Computed values

Formula	Space group	System	Method	Result
Pb2HfTiO6	P4mm	-1.5% biaxial strain in the (001) plane	DFT-LDA	ΔE vs. the undeformed cell 5.118 meV per atom; mean in-plane stress σ∥ (positive = tensile) -3.953 GPa
GeSc2SeTe3	Imm2	-1.6% uniaxial strain along [010]	DFT (PBE)	ΔE vs. the undeformed cell 2.736 meV per atom; σ_uniaxial (tensile > 0) -1.998 GPa